First-principles data

LaScSe4Y2 (P2/m)
functional: r2SCAN meta-GGA
real part of the dielectric function at 633 nm: -3.2
absorptive part ε2 of the complex permittivity for 633 nm light: 2.9

Ca2Ga3Rh2Sn (Cm)
functional: r2SCAN meta-GGA
real part of the dielectric function at 633 nm: -4.1
absorptive part ε2 of the complex permittivity for 633 nm light: 11

AuCa2In3 (Pmm2)
functional: r2SCAN meta-GGA
real part of the dielectric function at 633 nm: -8.9
absorptive part ε2 of the complex permittivity for 633 nm light: 22

AlMg3 (Pm-3m)
functional: r2SCAN meta-GGA
real part of the dielectric function at 633 nm: -29
absorptive part ε2 of the complex permittivity for 633 nm light: 20

AlPd2Sr (P6_3/mmc)
functional: r2SCAN meta-GGA
real part of the dielectric function at 633 nm: -5.1
absorptive part ε2 of the complex permittivity for 633 nm light: 4.5

CoIrZnGa (F-43m)
functional: r2SCAN meta-GGA
real part of the dielectric function at 633 nm: -11
absorptive part ε2 of the complex permittivity for 633 nm light: 21

Cu2IrNi (P4mm)
functional: r2SCAN meta-GGA
real part of the dielectric function at 633 nm: -17
absorptive part ε2 of the complex permittivity for 633 nm light: 25

Pt9TaZn2 (P4/mmm)
functional: r2SCAN meta-GGA
real part of the dielectric function at 633 nm: 10
absorptive part ε2 of the complex permittivity for 633 nm light: 41

Pt7Si2Sn (I4/mmm)
functional: r2SCAN meta-GGA
real part of the dielectric function at 633 nm: 0.19
absorptive part ε2 of the complex permittivity for 633 nm light: 24

Mg4Sr5Zn (P4/mmm)
functional: r2SCAN meta-GGA
real part of the dielectric function at 633 nm: -5.1
absorptive part ε2 of the complex permittivity for 633 nm light: 11

Ca2IrAu (P4/mmm)
functional: r2SCAN meta-GGA
real part of the dielectric function at 633 nm: -12
absorptive part ε2 of the complex permittivity for 633 nm light: 16

Al3InLa4 (R-3m)
functional: r2SCAN meta-GGA
real part of the dielectric function at 633 nm: -3.8
absorptive part ε2 of the complex permittivity for 633 nm light: 20

Ir3Mg2Sn (Cmmm)
functional: r2SCAN meta-GGA
real part of the dielectric function at 633 nm: -0.44
absorptive part ε2 of the complex permittivity for 633 nm light: 18

AsSe5 (Cm)
functional: r2SCAN+rVV10
real part of the dielectric function at 633 nm: 12
absorptive part ε2 of the complex permittivity for 633 nm light: 14

Au5Ba (R32)
functional: r2SCAN meta-GGA
real part of the dielectric function at 633 nm: -7.5
absorptive part ε2 of the complex permittivity for 633 nm light: 11

Ga2LaNi2Sc (P-3m1)
functional: r2SCAN meta-GGA
real part of the dielectric function at 633 nm: -3.4
absorptive part ε2 of the complex permittivity for 633 nm light: 13